* FePtPd<sub>14</sub> (Amm2): PBEsol volume 14.5 Å³ per atom
* Re<sub>3</sub>Ir (Pm-3m), (001) in-plane biaxial strain of +2%, no out-of-plane cell relaxation: PBEsol density of states within about 0.2 eV of the Fermi level 0.783 states/eV per atom, mean Fermi velocity 5.238 10⁵ m/s, energy relative to the unstrained cell 30.35 meV/atom, mean in-plane stress, positive in tension 16.05 GPa
* ZrSnTe<sub>4</sub> (Cmc2<sub>1</sub>): HSE06 calculated band gap 0.63 eV
* Cs<sub>2</sub>O, sheet: HSE06 ionization energy 2.36 eV
* Cs<sub>4</sub>CdAs<sub>2</sub> (R-3m): BLYP+D3(BJ) formation energy -0.60 eV per atom
* SrCuGa (P63/mmc): HSE06 (remark: without LO-TO splitting) highest zone-center phonon 166 cm⁻¹
* Ti<sub>5</sub>Ga<sub>6</sub> (Cmmm): MACE-MPA-0 (machine-learned potential) (remark: without LO-TO splitting) highest zone-center phonon 262 cm⁻¹
* Cs2LiCrH6 (P-3m1), spins alternating (10-11) planes: PBEsol volume 16.3 Å³ per atom
* C<sub>3</sub>H<sub>3</sub>BrN<sub>2</sub>S<sub>3</sub> (P2<sub>1</sub>/m), -0.5% equibiaxial strain in (001): r2SCAN+D3(BJ) longest distance from S to its first shell of neighbours 1.801 Å
* NaSbO<sub>3</sub> (Cmcm), +2% strain along the [010] axis, no transverse cell relaxation: r²SCAN mean distance to the nearest neighbour 2.067 Å, shortest distance from Sb to its first shell of neighbours 1.979 Å, longest distance from Sb to its first shell of neighbours 2.003 Å
* Cu<sub>3</sub>Sn (P6<sub>3</sub>/mmc), +1.2% equibiaxial strain in (11-20): r²SCAN reflectance at 589 nm 60.82 %, refractive index at 589 nm 3.047, extinction coefficient at 589 nm 3.838, refractive index at 193 nm 1.252, extinction coefficient at 193 nm 2.087
* MgIn<sub>2</sub>SiO<sub>6</sub> (R-3): r²SCAN density 6.150 g/cm³, mean distance to the nearest neighbour 1.885 Å, lattice constant a 5.231 Å, lattice constant c 12.92 Å, mean distance from the In site to its 3 nearest neighbours 2.087 Å
* L12 PtNi<sub>3</sub>, shear strain of +1.2% between the [110] and [001] directions: LDA calculated band gap 0.00 eV
* Pt<sub>3</sub>S<sub>4</sub> (C2/m): r2SCAN+rVV10 density of states within about 0.2 eV of the Fermi level 0.392 states/eV per atom
* HSF (P2<sub>1</sub>2<sub>1</sub>2<sub>1</sub>): HSE06+D3 density 2.144 g/cm³, mean distance to the nearest neighbour 1.453 Å, lattice constant a 3.648 Å, lattice constant b 6.090 Å, lattice constant c 7.262 Å, mean distance from the S site to its first shell of neighbours 1.338 Å
* CrCo<sub>4</sub>Ga<sub>3</sub> (P4/mmm): TASK density of states within about 0.2 eV of the Fermi level 0.487 states/eV per atom, spin polarisation near the Fermi level 50.65 %, largest spin moment on one atom 2.158 μB